Calculated properties

Compound; Case; Method; Remark; Calculated band centre of the majority-spin W d impurity band in the band gap above the VBM [eV]; Calculated Ed,min − EV for the majority-spin W d level in the gap [eV]; Calculated majority-spin W d gap-level top, E − E_VBM [eV]; Filling fraction of the majority-spin W d state in the bandgap [%]; W-projected weight of the spin-majority W d gap state [%]
Zn-site-doped InGaZnO4 (R3m, W/(W + Zn) = 6.25 at.%, N_W = 7.7×10²⁰ cm⁻³); Ga and Zn in separate layers, periodic neutral dopants, undoped r2SCAN lattice, site symmetry 3m, no SOC; TASK on r²SCAN geometries; not checked against measurements; 2.25; 2.24; 2.25; 100; 71